formula & symmetry & system & method & remark & result \\
\hline
zinc-blende GaP & F$\bar{4}$3m & H at an interstitial site, in its lowest form at each charge & HSE06 & not checked against measurements & relaxation volume (charge +1, Fermi level at the valence band top) 11.8 Å³; relaxation volume (charge +1, Fermi level at the conduction band bottom) 8.6 Å³; slope of the formation energy with tensile biaxial strain in the (001) plane (charge +1, Fermi level at the valence band top) -74 meV/%; slope of the formation energy with tensile strain under uniaxial stress along [110] (charge +1, Fermi level at the valence band top, minimum over orientations) -53 meV/%; slope of the formation energy with tensile strain under uniaxial stress along [110] (charge +1, Fermi level at the valence band top, maximum over orientations) -19 meV/% \\
isolated Al⁰–Pt⁰ atom pair & - & lowest electronic state found & scalar-relativistic r2SCAN & - & energy of the next electron configuration found above the lowest (0.9 Å apart) 0.98 eV; energy of the next electron configuration found above the lowest (1 Å apart) 0.03 eV; energy of the next electron configuration found above the lowest (1.1 Å apart) 0.84 eV \\
L12 NbZn$_{3}$ & - & r2SCAN structure & r2SCAN + SOC + Boltzmann transport with a constant mean free path & the same calculation in r2SCAN missed its lab check; the mean Hall coefficient's sign depends on the scattering that is assumed & ordinary weak-field Hall coefficient at 295 K (negative if electron-like) 0.672 ×10⁻¹⁰ m³/C \\
SiH3(NMe2) adsorbed on hydroxylated monoclinic ZrO2(-111), with 4.5 bridging OH per nm² & - & coverage 0.75 per nm², intact & r2SCAN+rVV10 & a bond of the surface opens & deformation energy of the surface 2.08 eV; deformation energy of the adsorbate 3.33 eV; interaction energy of the deformed adsorbate and surface -7.30 eV; nonlocal dispersion term of the adsorption energy -0.50 eV \\
amorphous TiO$_{2}$ with 4.1 OH/nm² & - & reaction O-H* + MoCl5 → O-MoCl4* + HCl at a full inhibitor layer of aniline (bound by aniline + OH* → C6H6N* + H2O; 2.7 per nm²), less one molecule per cell,, 1.46 nm² cell & rev-vdW-DF2//r2SCAN+rVV10 & not checked against measurements; from a constrained structure, not a true saddle; its electronic state is in doubt; one patch of a glass that a learned potential made; the products lie above the transition state & transition-state energy (relative to the separated reactants) -0.81 eV; shift of the transition-state energy by the inhibitor (inhibited less uninhibited surface, each at its best site) -0.10 eV \\
amorphous Ga-Zn oxide (Ga:Zn = 1:2) & - & O atom (bonded to 2 Ga and 1 Zn; 2.84 Å from the defect) at interstitial H (charge -1; as a hydroxyl; nearest metals Ga at 2.3 Å, Ga at 2.5 Å, Ga at 2.6 Å, Zn at 3.1 Å and Zn at 3.1 Å) & LAK on r2SCAN geometries & such values missed their lab check; a learned potential made the glass; metals trap two of the electrons, and in HSE06 such forms are almost never as stable as charge +1; the sign means little, as η is near 1 & quadrupole coupling C_Q of ¹⁷O 3.91 MHz \\
amorphous WO$_{3}$ with an OH density of 4.1 nm⁻², as a model of native W oxide & - & reaction O-[C3H9Si]* + MoO2Cl2 → O-MoOCl2(O[C3H9Si])* at a full inhibitor layer of (dimethylamino)trimethylsilane (bound by SiMe3(NMe2) + H* → SiC3H9* + C2H7N; 2.7 per nm²), less one molecule per cell,, 1.46 nm² cell & r2SCAN+rVV10 & one patch of a glass that a learned potential made & Bader charge of the reacting Si atom at the transition state 3.01 e; Bader charge of the reacting Mo atom at the transition state 2.57 e \\
gas-phase reaction Si5H12 + NH3 → Si(SiH3)3(NH2) + SiH4 & - & - & transition-state theory on r2SCAN-D4//PBE0-D3(BJ) & not checked against measurements; the barrier from the reactants' complex may be much higher & log10 of the rate per molecule in s⁻¹ under 100 Pa of the co-reactant (200 °C) -14.1; log10 of the rate per molecule in s⁻¹ under 100 Pa of the co-reactant (300 °C) -10.9; log10 of the rate per molecule in s⁻¹ under 100 Pa of the co-reactant (400 °C) -8.7 \\
phosphosilicate glass with one P to eight Si (modelled as Si32P4O74) & - & one CO molecule, at one cell's bottleneck, in a ring of 9 Si, 1 P and 10 O atoms, centred 2.22 Å from the nearest atom of the undisturbed glass, closest contact C to O 2.46 Å & r2SCAN on r2SCAN+rVV10 geometries & not checked against measurements; the glass is a bond-switching model & barrier to permeation (highest point of the easiest path through the glass, relative to the free gas) 1.19 eV; barrier to diffusion (highest point of the easiest path through the glass, relative to the lowest site) 1.30 eV \\
Ta-site Cu in amorphous Ta$_{36}$Si$_{14}$N$_{50}$ & - & mean over sites & RPBE on r2SCAN geometries & not checked against measurements; a learned potential made the glass; some hops don't start from their lowest state; the glass settled further at some sites; only 1 site gave a value; sites were chosen for an easy hop of the host's atom & barrier to hop into a neighbouring Ta vacancy 0.08 eV \\
SiH$_{3}$N(CH$_{3}$)$_{2}$_ads on molybdenum (110) & - & - & RPBE//rev-vdW-DF2 & the same calculation in rev-vdW-DF2 missed its lab check on binding energies; some starts fell apart, so it may be short-lived & harmonic free energy of adsorption at 10 Pa (200 °C) -0.33 eV; harmonic free energy of adsorption at 10 Pa (300 °C) -0.03 eV; harmonic free energy of adsorption at 10 Pa (400 °C) 0.27 eV \\
gaseous SiMe2(NMe2)2 & - & name: bis(dimethylamino)dimethylsilane & ωB97M-V//ωB97X-D3(BJ) & - & N 2p share of the orbital emptied by vertical ionization 68 %; H 1s share of the orbital emptied by vertical ionization 17 %; C 2p share of the orbital emptied by vertical ionization 10 %; root-mean-square radius of the orbital emptied by vertical ionization 1.8 Å \\
amorphous InGaZnO4 of low density (5.24 g/cm³) & - & O atom (bonded to 1 In and 2 Ga; 3.68 Å from the defect) at an O vacancy (charge +2; the missing O was bonded to 2 Ga and 1 Zn; nearest metals Zn at 2.8 Å, Ga at 3.0 Å, Ga at 3.1 Å, Ga at 3.1 Å and Zn at 3.1 Å) & r2SCAN & such values missed their lab check; a learned potential made the glass; includes a lasting rearrangement of the glass & quadrupole coupling C_Q of ¹⁷O 4.78 MHz; field-gradient asymmetry η 0.28 \\
zircon-type HfSiO$_{4}$ & - & B at an interstitial site, in the lowest form on its migration path & PBEsol & a rival form or path lies close; not checked against measurements & relaxation volume (charge -1, Fermi level at the valence band top) 12.0 Å³; relaxation volume (charge -1, Fermi level at the conduction band bottom) 8.4 Å³ \\
(001)-oriented o-HfO$_{2}$ (Pca2_1) between two shorted SrVO$_{3}$(001) electrodes terminated by VO$_{2}$ planes & - & 8 cation planes thick, cubic perovskite SrVO3 strained to fit the film, abrupt single-domain model, polarization counted from cubic fluorite & r2SCAN+rVV10 & not checked against measurements; the electrode is strained by up to 7.2%; an electrode reconstructed & out-of-plane polarization in the film's middle as a share of the bulk's 113 % \\
dissociation of adsorbed WO$_{2}$Br$_{2}$ into adsorbed WO$_{2}$Br and Br on W(110) & - & - & rev-vdW-DF2 & this method missed its lab check & energy of the transition state relative to the gas-phase reactant -4.41 eV \\
BN & F$\bar{4}$3m & Mg replacing B at the coherent twin interface with (111) twin plane, a rotation twin, charge -1 & r2SCAN & not checked against measurements & segregation energy (on the site nearest the fault plane, negative if bound, from the side of the polar fault on which the guest's energy is lower) -0.128 eV; segregation energy (on the lowest site near the fault, negative if bound, from the side of the polar fault on which the guest's energy is lower) -0.339 eV \\
gaseous (diethylamino)trimethylsilane (SiMe3(NEt2)) & - & C atom (bonded to 2 H, N and C; one of 2 alike), isolated molecule & r2SCAN+rVV10 & - & shortest bond length C-H 1.09 Å; longest bond length C-H 1.10 Å; bond length C-N 1.45 Å; bond length C-C 1.53 Å \\
Ge on W's site in amorphous WN & - & mean over sites & PBEsol on r2SCAN geometries & not checked against measurements; a learned potential made the glass & substitution energy (against bulk Ge and bulk W) 1.74 eV \\
hafnium zirconium oxide (HfZrO$_{4}$) & Pc & Si on the Hf site adjacent to a native O interstitial, polar orthorhombic phase, Hf and Zr in alternate (001) planes, charge +2, on the O site with 2 Hf at 2.13 to 2.25 Å and 2 Zr at 2.13 to 2.26 Å, atom: O with 1 O at 1.47 Å, 1 Si at 1.74 Å, 1 Zr at 2.44 Å and 1 Hf at 2.89 Å, part of the defect & PBEsol ΔSCF on r2SCAN geometries & such values missed their lab check & core-level O 1s binding-energy shift (relative to the mean over O's sites in the perfect crystal) 3.27 eV \\
the third transition state in the aqueous cleavage of the Si-O bond of Si(OH)2-O in the ring Si(OH)2O(SiH2O)4 (a cluster model of SiO2) by HF with H3O⁺ & - & 3 further explicit waters, etchant at 1 mol/L, its parts already together, associative path; at this point: 2 H transfers & ωB97M-V/SMD//B3LYP-D4 & - & Si-O Wiberg bond order (bond to the leaving group) 0.44; intrinsic atomic orbital charge on the central Si 1.93 e; intrinsic atomic orbital charge on the leaving O -0.90 e \\
clean Si(001)-2×1, strained by +1.5% in its plane & - & neutral C atom on Si's site, 2.44 nm² cell & r2SCAN+rVV10 & - & Hirshfeld charge of the C atom (in the top atomic layer) -0.31 e; Hirshfeld charge of the C atom (in the second atomic layer) -0.27 e; Hirshfeld charge of the C atom (in the third atomic layer (between the dimer rows)) -0.25 e; Hirshfeld charge of the C atom (in the third atomic layer (under a dimer row)) -0.27 e; Hirshfeld charge of the C atom (in the fourth atomic layer (between the dimer rows)) -0.25 e; Hirshfeld charge of the C atom (in the fourth atomic layer (under a dimer row)) -0.27 e \\
gas-phase negative ion formation via e⁻ + SiF$_{2}$I$_{2}$ → SiF$_{2}$I + I⁻ & - & - & ωB97M-V//ωB97X-D3(BJ) & not checked against measurements & thermochemical threshold energy at 0 K 0.23 eV \\
CH$_{2}$C(CH$_{2}$)CO_ads on ruthenium (10$\bar{1}$1) & - & - & rev-vdW-DF2 & this method missed its lab check & formation energy (against CH4(g), H2O(g) and H2(g)) 2.98 eV \\
MoSi2 & I4/mmm & Sn migration by the vacancy mechanism, on Si's site, paired with a vacancy of Si, rich limits set by the pure elements or spontaneous vacancies, ignoring other compounds & PBEsol on r2SCAN geometries & the same calculation in r2SCAN missed its lab check; may not be converged with the cell's size; diffusion in real samples may be far faster & activation energy of diffusion with equilibrium vacancies (Mo-rich) 2.04 eV; activation energy of diffusion with equilibrium vacancies (Si-rich) 2.94 eV \\
MgO in the rock-salt structure with Be occupying 2 of the 16 Mg sites in the cell & - & one quasi-random cell, stress-free, space group Cm & DD-PBE0 on r2SCAN+rVV10 geometries & not checked against measurements & theoretical band gap 7.8 eV \\
adsorbed SiCl$_{3}$OCH(CH$_{2}$N(CH$_{3}$)$_{2}$)(CH$_{3}$) on the Si-terminated NiSi$_{2}$(111) surface & - & - & optB88-vdW//rev-vdW-DF2 & the same calculation in rev-vdW-DF2 missed its lab check on binding energies & harmonic free energy of adsorption at 10 Pa (200 °C) 0.24 eV; harmonic free energy of adsorption at 10 Pa (300 °C) 0.54 eV; harmonic free energy of adsorption at 10 Pa (400 °C) 0.84 eV \\
alpha-CaF$_{2}$ & - & H at an interstitial site & DD-RSH-CAM & this method missed its lab check & highest stable charge 1 e; lowest stable charge -1 e \\
an adlayer of SiCl on Cu(111) & - & 0.9 nm² cell & rev-vdW-DF2 & - & mean formation energy per adsorbate (1.1 per nm², against SiH4(g), HCl(g) and H2(g)) -1.03 eV; mean formation energy per adsorbate (3.3 per nm², against SiH4(g), HCl(g) and H2(g)) -1.32 eV; mean formation energy per adsorbate (4.4 per nm², against SiH4(g), HCl(g) and H2(g)) -1.32 eV; mean formation energy per adsorbate (5.5 per nm², against SiH4(g), HCl(g) and H2(g)) -1.33 eV; mean formation energy per adsorbate (6.7 per nm², against SiH4(g), HCl(g) and H2(g)) -1.29 eV; mean formation energy per adsorbate (10.0 per nm², against SiH4(g), HCl(g) and H2(g)) -1.10 eV \\
gas-phase reaction La(iPr-fmd)3 + H2O → La(OH)(iPr-fmd)2 + HiPr-fmd & - & iPr-fmd: N,N'-diisopropylformamidinato & r2SCAN-D4//PBE0-D3(BJ) & not checked against measurements & reaction enthalpy at 298 K 22.5 kJ/mol \\
amorphous oxide of In and Ga in the atomic ratio 1:2 & - & Ga atom (bonded to 4 O; to 5 O without the defect; 2.25 Å from the defect) at an O vacancy holding one H (charge -1; as H on metal; the missing O was bonded to 4 Ga; nearest metals Ga at 1.7 Å, Ga at 2.0 Å, Ga at 2.2 Å, Ga at 2.2 Å and Ga at 3.3 Å) & r2SCAN & not checked against measurements; a learned potential made the glass; it may ionize in a larger cell; metals trap two of the electrons, and in HSE06 such forms are almost never as stable as charge +1; without the cell's charged background, about 0.2 eV higher per unit of positive charge; with the core hole its sign may differ & initial-state Ga 1s binding-energy shift (relative to its element's mean in the defect-free film) 0.16 eV; initial-state Ga 1s binding-energy shift (relative to the same atom without the defect) 0.46 eV \\
gas-phase reaction GeHMe3 → GeMe3 + H & - & - & a collision-limit estimate on ωB97M(2)//PBE0-D3(BJ) & not checked against measurements & log10 of an upper bound on the high-pressure rate constant in s⁻¹ (200 °C) -22.9; log10 of an upper bound on the high-pressure rate constant in s⁻¹ (300 °C) -16.0; log10 of an upper bound on the high-pressure rate constant in s⁻¹ (400 °C) -11.1 \\